- monoclinic Al4BAs3Sb2 in Cm: HSE06 calculated minimum direct energy gap 1.340 eV, hole conductivity effective mass (directional harmonic mean) 0.253 m_e
- trigonal La3In2Al in P-3m1: MACE-MPA-0 (machine-learned potential) Voigt–Reuss–Hill shear modulus 17.50 GPa, E_Hill 46.79 GPa, elastic stiffness coefficient c11 80.90 GPa, elastic stiffness coefficient c12 34.13 GPa, elastic stiffness coefficient c13 26.09 GPa, elastic stiffness coefficient c33 94.80 GPa
- trigonal La2AuCuGe2 in P3m1: PBEsol (remark: without LO-TO splitting) highest Γ-point phonon frequency 204 1/cm
- CaLu2Ru in P4/mmm: optB88-vdW (remark: doubtful) avg. Fermi velocity v_F 2.696 10⁵ m/s
- Na2SrSiO4 in I-42m: MGGAC hole conductivity effective mass (directional harmonic mean) 4.023 m_e
- rhombohedral ordered LaAs0.5Sb0.5 in R-3m: HSE06 density of states within about 0.4 eV of the Fermi energy 0.091 states/eV per atom
- In2AlN3 in P3m1, -0.5% uniaxial strain along [0001]: r2SCAN avg. transverse strain ε_T 0.125 %
- cubic LiMgCuSn in F-43m: PBEsol (remark: without LO-TO splitting) highest Γ-point phonon frequency 351 1/cm
- rhombohedral Ta2V3Ni in R-3m: r2SCAN (remark: without LO-TO splitting) highest Γ-point phonon frequency 365 1/cm
- tetragonal YSc2InN in P4/mmm, +1.5% strain applied along the [110] axis: HSE12 volume per atom 19.3 A^3/atom
- rhombohedral Au2AgZn in R-3m: PBEsol ρ(300 K) 5.3 micro-ohm cm
- RaPtBr6 in R-3m: SOGGA calculated minimum direct energy gap 0.683 eV
- trigonal CaAl2Si2O8 in P-3: r²SCAN+rVV10 formation energy -3.28 eV per atom [measured: CaAl2Si2O8 (anorthite, P-1): formation enthalpy -4243 kJ/mol (298.15 K)]
- In3BN2P2 in P3m1: r2SCAN volume per atom 17.1 A^3/atom
- Fe2Ge in P63/mmc: HSE12 calculated bandgap 0.00 eV
- CsRb3Tl2Ag2Te4 in Pm: LDA effective mass of electrons 0.38 m_e